DFT results

Q: What does PBEsol give for orthorhombic Cs2PbO3 (Cmcm, #63) (ε_biax = +3% in the (001) plane, all other strains zero) (remark: doubtful)?
A: The hole effective mass mh* harmonically averaged over directions is 2.718 m_0 and the strain energy is 9.949 meV atom⁻¹.

Q: What does vdW-DF2 give for orthorhombic W2MoO9 (Cmmm, #65) (remark: doubtful: the gap is so narrow that the bands may be inverted)?
A: The hole effective mass mh* harmonically averaged over directions is 1.929 m_0.

Task: estimate the rev-vdW-DF2 result for tetragonal Mg2SnSiN4 (I-4, #82).
Answer: hole effective mass mh* harmonically averaged over directions 1.082 m_0

Task: estimate the PBE+D3(BJ) result for MgZn4S5 (R3m).
Answer: hole effective mass mh* harmonically averaged over directions 0.472 m_0